According to HSE06 ΔSCF on r2SCAN+rVV10 geometries, an O atom (bonded to C and Si of the surface) of reacted atomic O (turned into CH3O (with CH3 from the slab, on Si)) on amorphous SiO2 (OSiMe3: 2.1 nm⁻², OH: 2.1 nm⁻²) (surface coverage 0.69 nm⁻²) (remark: its lab check passed, but had no case like this; one small patch, and a learned potential made the glass; the surface is metastable, as it has a lower form; other products may be lower) has an O 1s binding energy (referenced to the vacuum level of the adsorbate-free surface, calibrated to one measured line) of 536.93 eV and an oxygen 1s core-electron binding energy shift (ΔCEBE) from the same level in the substrate of -0.62 eV.
According to r2SCAN ΔSCF on r2SCAN+rVV10 geometries, a surface O atom (bonded to 3 Zr, and to Hf of the adsorbate; 1.0 Å below the adsorbate-free surface's top heavy atom) beside intact adsorbed Hf(OMe)4 on OH-terminated m-ZrO2(-111) (4.5 bridging OH nm⁻²) (surface coverage 0.75 nm⁻²) (remark: its lab check passed, but had no case like this; a bond of the surface opens) has an O 1s binding energy (referenced to the vacuum level of the adsorbate-free surface, calibrated to one measured line) of 534.78 eV, an oxygen 1s core-electron binding energy shift (ΔCEBE) from the same level in the substrate of 0.12 eV, an initial-state component of the O 1s binding energy shift with respect to the substrate line of 0.02 eV and an O 1s XPS shift due to final-state effects, measured from the substrate's own peak of 0.10 eV.
According to PBEsol ΔSCF on r2SCAN+rVV10 geometries, an O atom (bonded to C, and to Hf of the surface; O-C 1.27 Å, O-surface Hf 2.26 Å) of intact adsorbed Co(CO)3(NO) on hydroxylated monoclinic HfO2(-111), with 2.3 terminal OH and 2.3 bridging OH per nm² (coverage 0.76 per nm²) (remark: its lab check passed, but had no case like this; a bond of the surface opens) has an O 1s binding energy (referenced to the vacuum level of the adsorbate-free surface, calibrated to one measured line) of 536.62 eV and an oxygen 1s core-electron binding energy shift (ΔCEBE) from the same level in the substrate of 1.27 eV.
According to RPBE ΔSCF on r2SCAN+rVV10 geometries, an O atom (bonded to W, and to Ir of the surface) of intact adsorbed WOCl4 on bare Ir(111) (coverage 0.98 per nm²) (remark: its lab check passed, but had no case like this; partly dissociated, with a bond stretched by over 18%; at best metastable, as a reacted form is lower) has a binding energy of the O 1s photoemission line (zero at the Fermi level, calibrated using one measured line) of 530.29 eV.
At the HSE06 ΔSCF on r2SCAN+rVV10 geometries level, an O atom (in OH; bonded to H, and to Si of the surface; donating an H bond to N; one of 2 alike) of reacted H2O2 (split into 2 × OH (on Si)) on beta-Si3N4 (0001) (clean surface) (surface coverage 0.67 nm⁻²) (remark: its lab check passed, but had no case like this; the surface is metastable, as it has a lower form; other products may be lower) shows an O 1s binding energy (referenced to the vacuum level of the adsorbate-free surface, calibrated to one measured line) of 536.83 eV.
At the PBEsol ΔSCF on r2SCAN geometries level, an O atom (bonded to 3 Hf at 2.08 to 2.16 Å and 1 Ti at 2.23 Å; 2.9 Å from the defect's centre; 2.2 Å into the monoclinic HfO2(010) from the electrode's outer plane) at an O vacancy (2.2 Å into the monoclinic HfO2(010) from the electrode's outer plane) in a stack of monoclinic HfO2(010) between TiN(001) electrodes (remark: atoms' shifts narrowly missed their lab check; one small model of the interface; the stack has a lower, rebuilt form; the oxide's binding energies are probably too high) shows an O 1s CEBE (zero at E_F, scale calibrated to one measured line) of 531.61 eV.
According to PBEsol ΔSCF on r2SCAN+rVV10 geometries, an O atom (in C5H5MgO3; bonded to 2 O) of the adsorbed product of the step O-Mg(C5H5)* + O3 → O-Mg(C5H5O3)* (earlier: MgCp2 binds at O-H and loses Cp as CpH) on MgO with a hydroxylated (111) face carrying bridging OH at an areal density of 13.1 nm⁻² (surface coverage 1.09 nm⁻²) (remark: its lab check passed, but had no case like this; the product may have lower forms; less sure, as electrons probably drifted into a level that the hole pulls down) has an O 1s binding energy (referenced to the vacuum level of the adsorbate-free surface, calibrated to one measured line) of 537.01 eV and an oxygen 1s core-electron binding energy shift (ΔCEBE) from the same level in the substrate of 4.65 eV.
At the r2SCAN ΔSCF on r2SCAN+rVV10 geometries level, a surface O atom (bonded to Si, and to W of the adsorbate; 0.1 Å above the adsorbate-free surface's top heavy atom) beside the adsorbed product of the step O-H* + WF6 → O-WF5* + HF on (0001)-oriented 4H-SiC with a single OH attached to every outermost silicon atom (surface coverage 1.02 nm⁻²) (remark: its lab check passed, but had no case like this; an idealized termination; the product may have lower forms) shows an O 1s binding energy (referenced to the vacuum level of the adsorbate-free surface, calibrated to one measured line) of 537.15 eV.
At the PBEsol ΔSCF on r2SCAN+rVV10 geometries level, a surface O atom (bonded to H and 3 Zn; level with the adsorbate-free surface's top heavy atom) beside reacted hexafluoroacetylacetone (enol) (split into C5HF6O2 (on Zn) and H (on O)) on pristine wurtzite ZnO(10-10) (surface coverage 0.75 nm⁻²) (remark: its lab check passed, but had no case like this; other products may be lower) shows an O 1s binding energy (referenced to the vacuum level of the adsorbate-free surface, calibrated to one measured line) of 537.67 eV and an oxygen 1s core-electron binding energy shift (ΔCEBE) from the same level in the substrate of 2.06 eV.
At the PBEsol ΔSCF on r2SCAN+rVV10 geometries level, a surface O atom (bonded to 2 Sn, and to Ga of the adsorbate; 0.7 Å below the adsorbate-free surface's top heavy atom) beside the adsorbed product of the step O-GaMe2* + H2O → O-GaMe(OH)* + CH4 (earlier: GaMe3 binds at O-H and loses Me as CH4) on SnO2(110) (rutile), hydroxylated, with 4.7 terminal OH/nm² and 4.7 bridging OH/nm² (surface coverage 0.78 nm⁻²) (remark: its lab check passed, but had no case like this; the product may have lower forms) shows an O 1s binding energy (referenced to the vacuum level of the adsorbate-free surface, calibrated to one measured line) of 536.18 eV and an oxygen 1s core-electron binding energy shift (ΔCEBE) from the same level in the substrate of 0.24 eV.
At the PBEsol ΔSCF on r2SCAN+rVV10 geometries level, an O atom (bonded to C; O-C 1.15 Å) of intact adsorbed Mo(CO)6 on bare hexagonal La2O3(0001) (coverage 0.83 per nm²) (remark: its lab check passed, but had no case like this; a bond of the surface opens; a little less sure, as it converged slowly) shows an O 1s binding energy (referenced to the vacuum level of the adsorbate-free surface, calibrated to one measured line) of 537.34 eV.
According to PBEsol ΔSCF on r2SCAN+rVV10 geometries, an O atom (in CO; bonded to C) of the adsorbed product of the step Mo(CO)6 → Mo(CO)5* + CO* on adsorbate-free Co (0001) facet (surface coverage 1.19 nm⁻²) (remark: its lab check passed, but had no case like this; the product may have lower forms) has a binding energy of the O 1s photoemission line (zero at the Fermi level, calibrated using one measured line) of 530.75 eV.
According to LAK ΔSCF on r2SCAN geometries, an O atom (bonded to 1 Si at 1.86 Å and 3 W at 2.09 to 2.31 Å; bonded to the added Si; 1.4 Å outside the electrode's outer plane) at Si on Hf's site (2.8 Å into the monoclinic HfO2(010) from the electrode's outer plane) in a stack of m-HfO2(010) between W(110) electrodes (remark: atoms' shifts narrowly missed their lab check; one small model of the interface; includes a wider rearrangement of the stack; atoms move off their sites; the oxide's binding energies are probably too high) has an O 1s CEBE (zero at E_F, scale calibrated to one measured line) of 531.06 eV.
At the r2SCAN ΔSCF on r2SCAN+rVV10 geometries level, an O atom (bonded to C; O-C 1.14 Å; one of 5 alike) of intact adsorbed dicobalt hexacarbonyl tert-butylacetylene on clean Ge(100)-p(2×2) with buckled dimers (surface coverage 0.78 nm⁻²) (remark: its lab check passed, but had no case like this; partly dissociated, with a bond stretched by over 18%; less sure, as electrons probably drifted into a level that the hole pulls down) shows an O 1s binding energy (referenced to the vacuum level of the adsorbate-free surface, calibrated to one measured line) of 538.26 eV.
At the RPBE ΔSCF on r2SCAN+rVV10 geometries level, an O atom (in O3Ru; bonded to Ru, and to 2 Al of the surface; one of 2 alike) of reacted RuO4 (split into O3Ru (on Al) and O (on Al)) on adsorbate-free Al (111) facet (surface coverage 0.91 nm⁻²) (remark: its lab check passed, but had no case like this; other products may be lower) shows a binding energy of the O 1s photoemission line (zero at the Fermi level, calibrated using one measured line) of 530.71 eV.
At the PBEsol ΔSCF on r2SCAN+rVV10 geometries level, a surface O atom (bonded to Ga, and to Ta of the adsorbate; level with the adsorbate-free surface's top heavy atom) beside reacted TaCl5 (split into Cl4Ta (on Ga and O) and Cl (on Ga)) on bare β-Ga2O3(010) (coverage 0.73 per nm²) (remark: its lab check passed, but had no case like this; the surface is metastable, as it has a lower form; other products may be lower) shows an O 1s binding energy (referenced to the vacuum level of the adsorbate-free surface, calibrated to one measured line) of 536.60 eV and an oxygen 1s core-electron binding energy shift (ΔCEBE) from the same level in the substrate of 0.18 eV.
According to HSE06 ΔSCF on r2SCAN+rVV10 geometries, an O atom (in Cl2MoO2; bonded to Mo; accepting an H bond from O) of reacted MoO2Cl2 (split into Cl2MoO (on O) and O (on Si)) on silicon (111) surface with one OH bonded to every outermost atom (surface coverage 0.87 nm⁻²) (remark: its lab check passed, but had no case like this; an idealized termination; other products may be lower; less sure, as electrons probably drifted into a level that the hole pulls down) has an O 1s binding energy (referenced to the vacuum level of the adsorbate-free surface, calibrated to one measured line) of 535.13 eV.
According to PBEsol ΔSCF on r2SCAN+rVV10 geometries, an O atom (in C13H17HfO; bonded to C and Hf) of reacted Hf(MeCp)2Me(OMe) (split into C13H17HfO (on O) and CH3 (on Ru)) on O(2×2)/Ru(0001) surface with hcp-site O at 1/4 ML coverage (surface coverage 0.57 nm⁻²) (remark: its lab check passed, but had no case like this; other products may be lower) has a binding energy of the O 1s photoemission line (zero at the Fermi level, calibrated using one measured line) of 531.02 eV.
According to PBEsol ΔSCF on r2SCAN+rVV10 geometries, a surface O atom (bonded to 3 Al, and to S of the adsorbate; level with the adsorbate-free surface's top heavy atom) beside intact adsorbed SF4 on bare, unpassivated (0001) surface of the α polymorph of Al2O3 (surface coverage 0.73 nm⁻²) (remark: its lab check passed, but had no case like this; partly dissociated, with a bond stretched by over 18%; at best metastable, as a reacted form is lower) has an O 1s binding energy (referenced to the vacuum level of the adsorbate-free surface, calibrated to one measured line) of 536.61 eV and an oxygen 1s core-electron binding energy shift (ΔCEBE) from the same level in the substrate of 1.14 eV.
At the PBEsol ΔSCF on r2SCAN+rVV10 geometries level, an O atom (in O3Ru; bonded to Ru, and to 2 Si of the surface) of reacted RuO4 (split into O2Ru (on Ge and Si), O (on Si) and O (on Ge and Si)) on (100) surface of Si0.5Ge0.5 with each dimer capped by OH at silicon and H at germanium, the groups alternating sides along the row (surface coverage 0.82 nm⁻²) (remark: its lab check passed, but had no case like this; one random arrangement of the alloy; other products may be lower) shows an O 1s binding energy (referenced to the vacuum level of the adsorbate-free surface, calibrated to one measured line) of 536.35 eV.
According to r2SCAN ΔSCF on r2SCAN+rVV10 geometries, an O atom (in C3H8O2Ti; bonded to C and Ti) of the adsorbed product of the step (O)2Ti(OiPr)2* + H2O → (O)2Ti(OH)(OiPr)* + iPrOH (earlier: Ti(OiPr)4 binds at O-H and loses OiPr as iPrOH, then the grafted group loses OiPr as iPrOH to another O-H) on hydroxyl-covered anatase TiO2(001) with a terminal OH density of 4.7 × 10¹⁴ cm⁻² (surface coverage 0.78 nm⁻²) (remark: its lab check passed, but had no case like this; the real surface's full reconstruction is left out; the product may have lower forms) has an O 1s binding energy (referenced to the vacuum level of the adsorbate-free surface, calibrated to one measured line) of 536.48 eV, an oxygen 1s core-electron binding energy shift (ΔCEBE) from the same level in the substrate of 0.83 eV, an initial-state component of the O 1s binding energy shift with respect to the substrate line of -0.18 eV and an O 1s XPS shift due to final-state effects, measured from the substrate's own peak of 1.01 eV.
At the r2SCAN ΔSCF level, an O atom (bonded to 4 Hf at 2.02 to 2.56 Å; 3.6 Å from the defect's centre; 3.3 Å into the amorphous HfO2 from the electrode's outer plane) at an O vacancy (3.8 Å into the amorphous HfO2 from the electrode's outer plane) in a stack of a-HfO2 between two Ti3AlC(001) contacts (remark: atoms' shifts narrowly missed their lab check; one small model of the interface; the stack's own moments are left out; the oxide's binding energies are probably too high) shows an O 1s CEBE (zero at E_F, scale calibrated to one measured line) of 531.28 eV.
At the HSE06 ΔSCF on r2SCAN+rVV10 geometries level, an O atom (bonded to C, and to Al of the surface; O-C 1.21 Å, O-surface Al 1.87 Å; one of 2 alike) of intact adsorbed W(CO)6 on clean AlN(10-10) (surface coverage 1.08 nm⁻²) (remark: its lab check passed, but had no case like this; at best metastable, as a reacted form is lower; a bond of the surface opens) shows an O 1s binding energy (referenced to the vacuum level of the adsorbate-free surface, calibrated to one measured line) of 537.97 eV.
At the RPBE ΔSCF on r2SCAN+rVV10 geometries level, an O atom (in ClMoO2; bonded to Mo, and to Ni of the surface) of reacted MoO2Cl2 (split into ClMoO2 (on Ni) and Cl (on Ni)) on adsorbate-free Ni (111) facet (surface coverage 1.20 nm⁻²) (remark: its lab check passed, but had no case like this; other products may be lower) shows a binding energy of the O 1s photoemission line (zero at the Fermi level, calibrated using one measured line) of 530.07 eV.
At the HSE06 ΔSCF on r2SCAN+rVV10 geometries level, an O atom (in CHO2; bonded to C, and to Y of the surface) of reacted HCOOH (split into CHO2 (on Y) and H (on O)) on hydroxylated bixbyite Y2O3(111) surface with 3.1 bridging OH groups per nm² (surface coverage 0.52 nm⁻²) (remark: its lab check passed, but had no case like this; other products may be lower) shows an O 1s binding energy (referenced to the vacuum level of the adsorbate-free surface, calibrated to one measured line) of 536.24 eV and an oxygen 1s core-electron binding energy shift (ΔCEBE) from the same level in the substrate of 3.43 eV.
According to RPBE ΔSCF on r2SCAN+rVV10 geometries, a surface O atom (bonded to 3 Ti; level with the adsorbate-free surface's top heavy atom) beside intact adsorbed TaCl5 on TiN(111) with a mixed O/OH termination (O:OH = 2:1) filling all sites of the next N layer (surface coverage 1.08 nm⁻²) (remark: its lab check passed, but had no case like this; an idealized termination; a bond of the surface opens) has a binding energy of the O 1s photoemission line (zero at the Fermi level, calibrated using one measured line) of 530.39 eV.
According to r2SCAN ΔSCF on r2SCAN+rVV10 geometries, an O atom (in CH3O; bonded to C, and to Ti of the surface) of reacted SiMe3(OMe) (split into C3H9Si (on Si and Ti) and CH3O (on Ti)) on clean (001)-oriented C54 TiSi2 surface (surface coverage 0.64 nm⁻²) (remark: its lab check passed, but had no case like this; the thin slab distorts; the surface is metastable, as it has a lower form; other products may be lower) has a binding energy of the O 1s photoemission line (zero at the Fermi level, calibrated using one measured line) of 531.07 eV.
According to PBEsol ΔSCF on r2SCAN+rVV10 geometries, an O atom (in a molecule with no bond to the surface; bonded to H and O; donating an H bond to O; one of 2 alike) of intact adsorbed H2O2 on InGaZnO4 (amorphous, 6.9 surface OH per nm²) (surface coverage 0.86 nm⁻²) (remark: its lab check passed, but had no case like this; one small patch, and a learned potential made the glass; the surface is metastable, as it has a lower form; less sure, as electrons probably drifted into a level that the hole pulls down) has an O 1s binding energy (referenced to the vacuum level of the adsorbate-free surface, calibrated to one measured line) of 537.78 eV and an oxygen 1s core-electron binding energy shift (ΔCEBE) from the same level in the substrate of 3.13 eV.
At the RPBE ΔSCF on r2SCAN+rVV10 geometries level, an O atom (bonded to 3 Ta of the surface; one of 3 alike) of reacted O3 (split into 3 × O (on Ta)) on adsorbate-free Ta (110) facet (surface coverage 0.81 nm⁻²) (remark: other products may be lower) shows a binding energy of the O 1s photoemission line (zero at the Fermi level, calibrated using one measured line) of 530.57 eV.